Simulation summary

Compound  Symmetry  System  Functional  Theoretical band gap [eV]
Li3ClI2  Imm2  (001) biaxial strain, ε = +1.5%  HSE12s  5.2
ordered CaSe0.25Te0.75  Cmmm  -  LDA  1.4